First-principles data

Crystal, Symmetry, System, Functional, Electron work function [eV]
Mo6 Se8 Y1, #148, "(01-12) facet, outermost layer Se, subsurface half a layer of Se and Mo", r²SCAN, 5.09
Nb1 Sb2, #12, "(1 0 -1) facet, outermost layer Sb, subsurface Sb and Nb", r²SCAN, 4.80
Er1 Ir1 Si1, #62, "(1 0 0) facet, outermost layer 2 Er, subsurface Ir", r²SCAN, 3.28
Al7 Mg1, #225, "(1 0 0) facet, outermost layer 4 Al, subsurface MgAl3", r²SCAN, 4.40
CoAl6, Cmcm, "(110) surface, ending in Al over 2 Al", r²SCAN, 4.38
Mn1 Sc1 Si1, #189, "(0001) facet, outermost layer Mn3Si2, subsurface Sc3Si", r²SCAN, 4.50
Nb3Au2, I4/mmm, "(101) surface, ending in half a plane of Au over Nb and Nb", r²SCAN, 4.10
Ta2NbMoB4, Amm2, "(102) surface, ending in Ta over 2 B and Nb", r²SCAN, 4.48
Ag1 Al1 Zr1, #187, "(10-11) facet, outermost layer Ag, subsurface Zr", r²SCAN, 3.95
Hf6Co16Si7, Fm-3m, "(100) surface, ending in 4 Co over 4 Co and Hf", r²SCAN, 4.37
La2 Si4 Y3, #14, "(1 0 0) facet, outermost layer Si, subsurface La", r²SCAN, 4.08
B3 Ru7, #186, "(0001) facet, outermost layer 4 Ru, subsurface 3 Ru", r²SCAN, 4.65
Fe3 Mn1 Si4, #146, "(10-11) facet, outermost layer MnSi, subsurface FeSi", r²SCAN, 4.25
In2 Rh4 Y1 Zn1, #123, "(0 0 1) facet, outermost layer 2 Rh, subsurface ZnIn", r²SCAN, 4.22
η-Nb3Fe3N, Fd-3m, "(100) surface, ending in Nb over 2 Fe", r²SCAN, 3.81
Ir1 P1 Sr1, #198, "(1 1 1) facet, outermost layer half a layer of Sr, subsurface P", r²SCAN, 3.51